First-principles data

r2SCAN, with independent particles gives Os$_{3}$Sc$_{3}$Ge$_{2}$B (P$\bar{6}$) a film k at 365 nm of 2.85 and a thin-film refractive index (n) at λ = 365 nm of 3.78.
r2SCAN+U with the gap of HSE06, with independent particles gives Ir$_{2}$Rh$_{4}$Pt$_{3}$Ni$_{3}$O$_{18}$ (P3) a film k at 365 nm of 1.90 and a thin-film refractive index (n) at λ = 365 nm of 2.99.
r2SCAN, with independent particles gives BeBaSi (P4/nmm) a film k at 365 nm of 2.62 and a thin-film refractive index (n) at λ = 365 nm of 2.71.
r2SCAN with the gap of HSE06, with independent particles predicts that chalcopyrite ZnSiSb$_{2}$ has a film k at 365 nm of 2.06 and a thin-film refractive index (n) at λ = 365 nm of 3.96.
r2SCAN, with independent particles gives WVP$_{4}$ (Cm) a film k at 365 nm of 2.19 and a thin-film refractive index (n) at λ = 365 nm of 4.24.
r2SCAN with the gap of HSE06, with independent particles gives Nb3Sb2Te5 (I-43m) a film k at 365 nm of 3.37 and a thin-film refractive index (n) at λ = 365 nm of 4.00.
r2SCAN, with independent particles predicts that AlMoSi (P3$_{1}$12) has a film k at 365 nm of 2.11 and a thin-film refractive index (n) at λ = 365 nm of 4.03.
r2SCAN, with independent particles gives theta-TaN (P-6m2) a film k at 365 nm of 1.97 and a thin-film refractive index (n) at λ = 365 nm of 3.94.
r2SCAN, with independent particles predicts that ZnNi$_{2}$Nb (Pmmn) has a film k at 365 nm of 3.32 and a thin-film refractive index (n) at λ = 365 nm of 3.18.
r2SCAN with the gap of HSE06, with independent particles gives GaNi$_{4}$Zr$_{4}$Ge$_{2}$As (I$\bar{4}$2m) a film k at 365 nm of 2.92 and a thin-film refractive index (n) at λ = 365 nm of 4.06.
r2SCAN, with independent particles gives Sc4Ru2ZnAl (P4/mmm) a film k at 365 nm of 2.70 and a thin-film refractive index (n) at λ = 365 nm of 3.16.
r2SCAN with the gap of HSE06, with independent particles predicts that AlBe$_{4}$Co (F$\bar{4}$3m) has a film k at 365 nm of 2.69 and a thin-film refractive index (n) at λ = 365 nm of 3.85.
r2SCAN, with independent particles gives Y$_{2}$GeSe (R$\bar{3}$m) a film k at 365 nm of 1.57 and a thin-film refractive index (n) at λ = 365 nm of 2.65.
r2SCAN, with independent particles predicts that GaPtTa (Cmcm) has a film k at 365 nm of 2.56 and a thin-film refractive index (n) at λ = 365 nm of 2.77.
r2SCAN, with independent particles gives Os$_{2}$LaB$_{2}$ (Fddd) a film k at 365 nm of 2.28 and a thin-film refractive index (n) at λ = 365 nm of 3.28.
r2SCAN+rVV10 with the gap of HSE06, with independent particles predicts that RhAsSe (P2$_{1}$3) has a film k at 365 nm of 2.97 and a thin-film refractive index (n) at λ = 365 nm of 3.96.
r2SCAN, with independent particles gives Al$_{2}$Zn$_{2}$Y$_{3}$Si$_{4}$As (R3m) a film k at 365 nm of 2.73 and a thin-film refractive index (n) at λ = 365 nm of 3.21.
r2SCAN, with independent particles predicts that MnRe$_{3}$ (P6$_{3}$/mmc) has a film k at 365 nm of 3.72 and a thin-film refractive index (n) at λ = 365 nm of 3.24.
r2SCAN with the gap of HSE06, with independent particles predicts that Bi$_{2}$Co$_{2}$TaSc (I$\bar{4}$2d) has a film k at 365 nm of 2.88 and a thin-film refractive index (n) at λ = 365 nm of 3.33.
r2SCAN+U, with independent particles predicts that PtCuO$_{2}$ (Pmmm) has a film k at 365 nm of 0.48 and a thin-film refractive index (n) at λ = 365 nm of 2.07.
r2SCAN, with independent particles gives manganese tetraboride (P4$_{2}$/nmc) a film k at 365 nm of 2.02 and a thin-film refractive index (n) at λ = 365 nm of 4.67.
r2SCAN with the gap of HSE06, with independent particles gives SnLaPb$_{2}$NaSe$_{5}$ (R3m) a film k at 365 nm of 2.37 and a thin-film refractive index (n) at λ = 365 nm of 4.00.
r2SCAN with the gap of HSE06, with independent particles gives HfTiO4 (P2/c) a film k at 365 nm of 0.00 and a thin-film refractive index (n) at λ = 365 nm of 2.37.
r2SCAN with the gap of HSE06, with independent particles gives Sn$_{3}$InLaSe$_{5}$ (R3m) a film k at 365 nm of 2.97 and a thin-film refractive index (n) at λ = 365 nm of 3.19.